DFT results

1. YAlSi (space group I41md), neutral Si_{Al}, cell size N_atoms = 30: r²SCAN density of states within about 0.4 eV of the Fermi energy 0.290 states/eV per atom
2. Mg2LaInSi (space group I4mm): vdW-DF-cx density of states within about 0.4 eV of the Fermi energy 0.487 states/eV per atom
3. SrCa2Zn2Ga2 (space group R-3m), neutral Ga_{i}, cell size N_atoms = 28: r²SCAN density of states within about 0.4 eV of the Fermi energy 0.354 states/eV per atom
4. Zr8ZnO9 (space group R3), far pair: HSE06 density of states within about 0.4 eV of the Fermi energy 0.301 states/eV per atom
5. U2SbN2 (space group I4/mmm): PBEsol+SOC density of states within about 0.4 eV of the Fermi energy 1.478 states/eV per atom, max. atomic spin moment ms 1.182 Bohr magnetons, largest single-atom μ_orb (magnitude) 1.369 Bohr magnetons
6. YAlSn2 (space group P4/mmm), neutral Al_{Sn}, cell size N_atoms = 32: AM05 density of states within about 0.4 eV of the Fermi energy 0.478 states/eV per atom
7. L12 TiPt3 (space group Pm-3m), Au_{Pt}, substituted fraction x = 1/24: HSE06 density of states within about 0.4 eV of the Fermi energy 0.518 states/eV per atom
8. Pt3Ni3Ge2Si4 (space group Pmm2), Al_{Si} (site 3 of 4), substituted fraction x = 1/16: BEEF-vdW density of states within about 0.4 eV of the Fermi energy 0.275 states/eV per atom
9. Mg3Y2Cu (space group R-3m): LDA density of states within about 0.4 eV of the Fermi energy 0.949 states/eV per atom
10. MgRh2Pt (space group P4/mmm), Cu_{Rh}, substituted fraction x = 1/16: r²SCAN density of states within about 0.4 eV of the Fermi energy 0.771 states/eV per atom
11. B6C (space group R-3m), Ge_{B} (next to 1 C), substituted fraction x = 1/48: r2SCAN+SOC density of states within about 0.4 eV of the Fermi energy 0.059 states/eV per atom
12. MgLaAg (space group P31m): HSE06 density of states within about 0.4 eV of the Fermi energy 0.761 states/eV per atom
13. V15Pt (space group Pm-3m), neutral H_{i}, cell size N_atoms = 32: r2SCAN+SOC density of states within about 0.4 eV of the Fermi energy 1.225 states/eV per atom
14. SrPd4Ag (space group F-43m), neutral v_{Ag}, cell size N_atoms = 24: SCAN density of states within about 0.4 eV of the Fermi energy 0.585 states/eV per atom
15. Mn5Si3-type Zr5Si3 (space group P63/mcm), Ca substituting for Zr (15-fold site), 1 in 20: r2SCAN+SOC density of states within about 0.4 eV of the Fermi energy 0.484 states/eV per atom
16. MgNi4As2 (space group P42/mnm), neutral Ni_{Mg}, cell size N_atoms = 28: LDA density of states within about 0.4 eV of the Fermi energy 0.621 states/eV per atom
17. NiTa2S6, neutral S vacancy (next to 1 Ni) in a sheet, 27-atom cell: LDA density of states within about 0.4 eV of the Fermi energy 0.301 states/eV per atom, spin polarization around the Fermi energy 0.34 %, max. atomic spin moment ms 0.237 Bohr magnetons
18. Pt3Al (space group P4/mbm), Nb substituting for Pt (site 3 of 3), 1 in 24: r2SCAN+rVV10 density of states within about 0.4 eV of the Fermi energy 0.415 states/eV per atom
19. RuTlOCl4, neutral v_{Tl} in a sheet, cell size N_atoms = 28: PBEsol density of states within about 0.4 eV of the Fermi energy 0.492 states/eV per atom
20. SrPtGa6 (space group P4/mmm), neutral H_{i}, cell size N_atoms = 32: HSE06 density of states within about 0.4 eV of the Fermi energy 0.233 states/eV per atom
21. LaRhAsO (space group P4/nmm), Si substituting for As, 1 in 8: PBEsol density of states within about 0.4 eV of the Fermi energy 0.414 states/eV per atom
22. TaNb11 (space group Immm): r2SCAN+SOC density of states within about 0.4 eV of the Fermi energy 1.379 states/eV per atom
23. RhPt2Cu5 (space group I4/mmm): HSE06 density of states within about 0.4 eV of the Fermi energy 0.559 states/eV per atom
24. TaNi6Ga (space group P-6m2), neutral O interstitial, 24-atom cell: r2SCAN+rVV10 density of states within about 0.4 eV of the Fermi energy 0.541 states/eV per atom